Computed values

r2SCAN+rVV10 gives NaCaMgCo$_2$Ge$_2$ (P4/nmm) a density of 4.13 g/cc, an E$_{hull}$ (compound itself excluded from the hull) of 92 meV/atom, a cohesive energy of the solid of 3.58 eV/atom and a D(E$_F$) of 0.37 per eV per atom.
r²SCAN predicts that LiZrTiTaC2S2 (P63mc) has a density of 6.35 g/cc, an E$_{hull}$ (compound itself excluded from the hull) of 102 meV/atom, a cohesive energy of the solid of 6.35 eV/atom and a D(E$_F$) of 0.06 per eV per atom.
r2SCAN+rVV10 predicts that K4IrCuSn9 (Fmm2) has a density of 4.84 g/cc, an E$_{hull}$ (compound itself excluded from the hull) of 81 meV/atom and a cohesive energy of the solid of 3.30 eV/atom.
r²SCAN predicts that IrAlGe (F$\bar{4}$3m) has a density of 9.66 g/cc, a cohesive energy of the solid of 5.36 eV/atom and a D(E$_F$) of 0.513 per eV per atom.
r²SCAN predicts that MgTaN$_2$ (R$\bar{3}$m) has a density of 9.36 g/cc, an E$_{hull}$ (compound itself excluded from the hull) of 95 meV/atom, a cohesive energy of the solid of 6.07 eV/atom and a D(E$_F$) of 0.25 per eV per atom.
r²SCAN gives Na3YBr6 (P21/c) a density of 3.58 g/cc, an E$_{hull}$ (compound itself excluded from the hull) of 11 meV/atom and a cohesive energy of the solid of 3.47 eV/atom.
r²SCAN gives Ti$_2$WO (P4/nmm) a density of 9.44 g/cc, an E$_{hull}$ (compound itself excluded from the hull) of 92 meV/atom, a cohesive energy of the solid of 6.45 eV/atom and a D(E$_F$) of 0.42 per eV per atom.
r²SCAN gives Cu$_3$In(BO$_3$)$_2$ (R$\bar{3}$) a density of 5.51 g/cc, an E$_{hull}$ (compound itself excluded from the hull) of 161 meV/atom and a cohesive energy of the solid of 5.16 eV/atom.
r²SCAN gives Mg$_3$Ta$_2$Mo$_2$Si$_2$N$_{10}$ (P$\bar{3}$m1) a density of 7.03 g/cc, a cohesive energy of the solid of 5.86 eV/atom and a D(E$_F$) of 0.05 per eV per atom.
r²SCAN gives Ca3Au2C16 (P6/mmm) a density of 4.45 g/cc, an E$_{hull}$ (compound itself excluded from the hull) of 47 meV/atom, a cohesive energy of the solid of 6.57 eV/atom and a D(E$_F$) of 0.27 per eV per atom.
r2SCAN+rVV10 gives Nd$_3$AsTe$_3$ (R3c) a density of 7.19 g/cc and an E$_{hull}$ (compound itself excluded from the hull) of 31 meV/atom.
r²SCAN gives TiNiSi-type LaPtSn (Pnma) a density of 10.37 g/cc, an E$_{hull}$ (compound itself excluded from the hull) of 14 meV/atom, a cohesive energy of the solid of 5.44 eV/atom and a D(E$_F$) of 0.67 per eV per atom.
r²SCAN gives Tm$_6$Ni$_{13}$Zn$_3$ (R$\bar{3}$m) a density of 9.50 g/cc, an E$_{hull}$ (compound itself excluded from the hull) of 165 meV/atom and a D(E$_F$) of 0.43 per eV per atom.
GGA-PBEsol gives Hf$_3$V$_2$N$_6$ (R$\bar{3}$m) a density of 9.81 g/cc, an E$_{hull}$ (compound itself excluded from the hull) of 111 meV/atom and a D(E$_F$) of 0.27 per eV per atom.
r²SCAN predicts that Hf$_{12}$AgC$_8$S$_8$ (R$\bar{3}$m) has a density of 9.07 g/cc, a cohesive energy of the solid of 6.93 eV/atom and a D(E$_F$) of 0.124 per eV per atom.
r²SCAN predicts that K$_3$BiPa$_2$O$_9$ (Cmmm) has a density of 6.50 g/cc, an E$_{hull}$ (compound itself excluded from the hull) of 13 meV/atom and a cohesive energy of the solid of 5.53 eV/atom.
r2SCAN+rVV10 gives NiFeZr4Ru3Te4 (P-43m) a density of 8.82 g/cc and a cohesive energy of the solid of 5.45 eV/atom.
GGA-PBEsol gives CaCu$_2$Be$_2$Si (Cmmm) a density of 4.49 g/cc, an E$_{hull}$ (compound itself excluded from the hull) of 78 meV/atom and a D(E$_F$) of 0.32 per eV per atom.
r2SCAN+U predicts that Ba$_{16}$CrV$_7$F$_{48}$ (P$\bar{1}$) has a density of 4.73 g/cc and an E$_{hull}$ (compound itself excluded from the hull) of 44 meV/atom.
r²SCAN gives RuPt (R$\bar{3}$m) a density of 17.03 g/cc, an E$_{hull}$ (compound itself excluded from the hull) of 30 meV/atom, a cohesive energy of the solid of 6.00 eV/atom and a D(E$_F$) of 1.28 per eV per atom.
r²SCAN predicts that Ag7NiAl8Te15I (P1) has a density of 5.27 g/cc, an E$_{hull}$ (compound itself excluded from the hull) of 75 meV/atom and a cohesive energy of the solid of 3.15 eV/atom.
r²SCAN predicts that BaPt$_2$Au$_3$ (P6/mmm) has a density of 14.73 g/cc, an E$_{hull}$ (compound itself excluded from the hull) of 62 meV/atom, a cohesive energy of the solid of 4.41 eV/atom and a D(E$_F$) of 0.39 per eV per atom.
r²SCAN gives Er$_2$RuSn$_2$SiTe (P4/nmm) a density of 8.32 g/cc, an E$_{hull}$ (compound itself excluded from the hull) of 78 meV/atom and a D(E$_F$) of 0.37 per eV per atom.
r²SCAN predicts that K3V2AsO8 (P1) has a density of 3.07 g/cc, an E$_{hull}$ (compound itself excluded from the hull) of 40 meV/atom and a cohesive energy of the solid of 4.93 eV/atom.
r²SCAN predicts that Hf$_3$Ni$_3$Sb$_4$ (I$\bar{4}$3d) has a density of 10.76 g/cc, an E$_{hull}$ (compound itself excluded from the hull) of 47 meV/atom and a cohesive energy of the solid of 4.93 eV/atom.
r2SCAN+rVV10 gives BeGa2GeAs4 (I-42m) a density of 5.14 g/cc, an E$_{hull}$ (compound itself excluded from the hull) of 10 meV/atom and a cohesive energy of the solid of 3.61 eV/atom.
r²SCAN predicts that Zr$_2$CO (I4$_1$/amd) has a density of 6.92 g/cc, a cohesive energy of the solid of 7.39 eV/atom and a D(E$_F$) of 0.31 per eV per atom.
r2SCAN+rVV10 predicts that In$_3$SbTe$_4$ (R$\bar{3}$m) has a density of 6.66 g/cc, an E$_{hull}$ (compound itself excluded from the hull) of 88 meV/atom, a cohesive energy of the solid of 2.88 eV/atom and a D(E$_F$) of 0.41 per eV per atom.
r2SCAN+rVV10 predicts that Cs$_4$AuI$_3$ (P4/mmm) has a density of 5.14 g/cc, an E$_{hull}$ (compound itself excluded from the hull) of 16 meV/atom and a cohesive energy of the solid of 2.81 eV/atom.
GGA-PBEsol gives PbHg$_2$Sc$_3$Hf$_3$N$_5$ (P3m1) a density of 10.81 g/cc and an E$_{hull}$ (compound itself excluded from the hull) of 53 meV/atom.
r²SCAN predicts that CuBe$_2$AlS$_4$ (Pc) has a density of 3.01 g/cc, an E$_{hull}$ (compound itself excluded from the hull) of 21 meV/atom and a cohesive energy of the solid of 4.44 eV/atom.
r²SCAN predicts that Gd$_2$MgO$_2$Se$_2$ (R$\bar{3}$m) has a density of 6.69 g/cc and a cohesive energy of the solid of 5.73 eV/atom.